First-principles data

At the HSE level, intermetallic ScHgGaAl in Pmmm shows a softest optical mode frequency at q = 0 (negative if unstable) of 80.54 cm^-1.
According to SevenNet-l3i5 (machine-learned potential), Ag2CuCoBa4N2 in I4/mmm has an elastic stiffness constant C44 of 14.18 GPa, a Poisson's ratio νH in the Hill approximation of 0.290, a polycrystalline longitudinal elastic wave velocity vl of 3.377 km/s, an isotropic aggregate VS of 1.836 km/s and a Debye temperature from elastic wave velocities of 206.0 K.
According to SCAN+rVV10, the titanium molybdenum germanide Ti3MoGe2 in P-3m1 has a density of electronic states g(E) within roughly 0.2 eV on either side of the Fermi level of 0.678 states/eV per atom.
At the GGA-PBEsol level, the scandium zinc carbide Sc3ZnC in Pm-3m shows a V/N of 18 Å³/atom.
According to GGA-PBEsol, the strontium lanthanum platinum germanide SrLaPt2Ge6 in Amm2 has a density of electronic states g(E) within roughly 0.2 eV on either side of the Fermi level of 0.323 states/eV per atom, a Voigt–Reuss–Hill shear modulus of 41.73 GPa, a Young's modulus E in the Hill approximation of 109.7 GPa, a Poisson's ratio νH in the Hill approximation of 0.315, a polycrystalline longitudinal elastic wave velocity vl of 4.205 km/s and an isotropic aggregate VS of 2.187 km/s.
At the GGA-PBEsol level, ordered Si0.5Ge0.125Sn0.375 in R3m shows a compression modulus of 59 GPa.
According to MACE-MPA-0 (machine-learned potential), B3AlP3As in Amm2 (4.5 GPa) has a softest optical mode frequency at q = 0 (negative if unstable) of 82.62 cm^-1.
According to SCAN, intermetallic RbLi2Bi in Pmmn has a V/N of 31 Å³/atom.
At the GGA-PBEsol level, Mg5PdSn in P4/mmm shows a V/N of 21 Å³/atom.
At the GGA-PBEsol level, Ca3NF3 in P21/m shows a formation enthalpy of -2.9 eV per atom.
At the MACE-MPA-0 (machine-learned potential) level, intermetallic TiNbAl4 in F-43m shows a formation enthalpy of -0.3 eV per atom.
According to GGA-PBEsol, Ga2CS in I-42d has a static dielectric constant ε0 of 13.
At the GGA-PBEsol level, Ag2Ga2GeO6 in C2/m (at 9 GPa) shows a maximum first-shell bond length around gallium of 1.982 Å and a volumetric change of -8.513 %.
At the LDA level, CdHgBe5S7 in R3m shows a calculated lowest direct band-gap energy E_dir of 1.208 eV.
According to HSE, ScLiGa2 in R-3m (on the lattice of ScCuGa2) has a density of electronic states g(E) within roughly 0.2 eV on either side of the Fermi level of 0.289 states/eV per atom and a Fermi-surface average of vF of 6.698 10⁵ m/s.
According to r2SCAN+D3(BJ), Ca2SiSe2S2 in Cc has an average electron effective mass of 0.64 mₑ.